First-principles data

Ca3FeNb2O9 in P-3m1 / r2SCAN+rVV10 / density of states within about 0.4 eV of the Fermi level 0.147 states/eV per atom / spin polarisation near the Fermi level -92.53 % / largest spin moment on one atom 3.783 μB
InFeIr$_{2}$ in No. 221 / r2SCAN / density of states within about 0.4 eV of the Fermi level 0.513 states/eV per atom / spin polarisation near the Fermi level -36.60 % / largest spin moment on one atom 3.344 μB
Ge$_{5}$CdSe$_{4}$Te$_{2}$ in No. 25 / LDA / density of states within about 0.4 eV of the Fermi level 0.376 states/eV per atom
TiAlMo$_{12}$ in No. 10, at 6 GPa / r2SCAN / density of states within about 0.4 eV of the Fermi level 0.584 states/eV per atom
SrCaPtCuAl$_{4}$ in No. 5, Amm2 order / r2SCAN+SOC / density of states within about 0.4 eV of the Fermi level 0.402 states/eV per atom
La$_{4}$IrO$_{7}$ in No. 12 / LDA / density of states within about 0.4 eV of the Fermi level 0.239 states/eV per atom
titanium(IV) selenide in No. 60 / WC / density of states within about 0.4 eV of the Fermi level 0.452 states/eV per atom
Ba3FeSn2O9 in P-3m1, at 2.5 GPa / AM05 / density of states within about 0.4 eV of the Fermi level 0.160 states/eV per atom / spin polarisation near the Fermi level 12.08 % / largest spin moment on one atom 3.157 μB